First-principles data

Calculations on C₁₂H₁₀Cl₂N₂O₆ (space group No. 2) with r²SCAN+rVV10 yield an energy above the convex hull of 216 meV per atom, a cohesive energy per atom of 5.01 eV atom⁻¹ and a density of 1.90 g cm⁻³.
With DFT (r2SCAN), we obtain for Cs₄F₁₂GaNa₂Sc (space group No. 166) a 5p-projected electron count per Cs site in the occupied bands of 5.9, an occupied Cs 5p band center relative to the valence band maximum of -4.23 eV, a 3d-projected electron count per Sc site in the occupied bands of 1.0, an occupied Sc 3d band center relative to the valence band maximum of -1.59 eV, a 4s-projected electron count per Ga site in the occupied bands of 0.4 and an occupied Ga 4s band center relative to the valence band maximum of -4.16 eV.
With DFT (r2SCAN), we obtain for GdGaO3 (space group R-3c) an energy above the convex hull of 63 meV per atom, a cohesive energy per atom of 5.98 eV atom⁻¹ and a density of 8.19 g cm⁻³.
Calculations on Br₈In₃Na₃Pb (space group No. 166) with r²SCAN+rVV10 yield a conduction-band effective mass parallel to the ab plane of 0.59 mₑ and an effective electron mass in the c direction of 0.51 mₑ.
With DFT (r2SCAN), we obtain for BGe₃H₄NO₈ (space group No. 2) an energy separation between the two highest valence bands of 0.02 eV.
With DFT (r2SCAN), we obtain for Pt₆TiZn₅ (space group No. 12) a second-order elastic constant C44 of 77.6 GPa, a second-order elastic constant C55 of 70.8 GPa, a second-order elastic constant C66 of 59.8 GPa, a second-order elastic constant C15 of -10.0 GPa, a second-order elastic constant C25 of 23.0 GPa and a second-order elastic constant C35 of -22.2 GPa.
With DFT (r2SCAN), we obtain for Hf3VRu4 (space group P4/mmm) a shortest V–Ru bond length of 2.68 Å and a shortest Hf–Ru bond length of 2.76 Å.
Calculations on Al₄Ni₁₅V (space group No. 123) with DFT (r2SCAN) yield a density of electronic states at ε_F of 0.49 per eV per atom.